Simulation summary

crystal; symmetry; system; method; result
TiMoAl₂; Imm2, orthorhombic; (010)-oriented surface, 12.6 Å thin film; HSEsol; density of states within about 0.2 eV of the Fermi energy 0.487 states/eV per atom
TaPt2S5Te; Cm; -; vdW-DF3-opt1; density of states within about 0.4 eV of the Fermi energy 0.285 states/eV per atom
YPt2Al; R-3m; (11-20) surface, 4.3 Å film; HSEsol; workfunction 4.33 eV
Hf₂BN; Cmcm, orthorhombic; (100)-oriented surface, 8.3 Å thin film; r2SCAN meta-GGA; workfunction 3.90 eV
MgCN2; R-3m; -; DFT-LDA; calculated electronic band gap 3.54 eV
NaLi₂InF₆; R3, rhombohedral; neutral Li vacancy (site 2 of 2), periodic cell with 40 atoms; DFT (PBEsol); "total spin magnetic moment of the cell 1 μ_B; max. atomic spin moment m_s 0.074 μ_B"
TiW₂MoAl₁₂; Pmm2, orthorhombic; neutral Mo antisite on the W site (site 2 of 2), periodic cell with 32 atoms; DFT (PBEsol); density of states within about 0.4 eV of the Fermi energy 0.427 states/eV per atom
Ga₆Sn; P4/nbm, tetragonal; (100)-oriented surface, 8.6 Å thin film; WC; calculated electronic band gap 0.00 eV
CeNiB₄; I4/mmm, tetragonal; Ba substitutional on Ce (21-fold site), substituted fraction x = 1/4; PBEsol+SOC; density of states within about 0.4 eV of the Fermi energy 0.875 states/eV per atom
Ni₂AuCu₈; -; (001)-oriented film, ca. 11 Å thick, in the ordered crystal's own setting; r2SCAN meta-GGA; density of states within about 0.2 eV of the Fermi energy 0.442 states/eV per atom
HfCoAl₅; P4/mmm, tetragonal; neutral Hf antisite on the Al site (12-fold site), 28-atom host supercell, chemical potentials taken from the elemental phases; mBEEF; defect formation enthalpy ΔH_f 0.71 eV
Hf2AlGe4; P-4m2; Zr substituting for Hf, 1 in 8; r2SCAN meta-GGA; energy of substitution -0.39 eV
InGaAl3P5; Imm2; (100) surface, 5.9 Å film; HSE06 hybrid DFT; CBM depth below vacuum 4.85 eV
Sn₂OFBr; Cmme, orthorhombic; (110)-oriented surface, 7.7 Å thin film; HISS; ionisation energy 5.88 eV
Y₂Ge₃; Immm, orthorhombic; -; r2SCAN meta-GGA; ΔE_f -0.82 eV per atom
MgCd₂S₃; -; (101̄0)-oriented film, ≈10-Å-thick layer, film plane {211} in the underlying cubic frame, outermost Cd exchanged for Zn; HSE06 hybrid DFT; ionisation energy 6.26 eV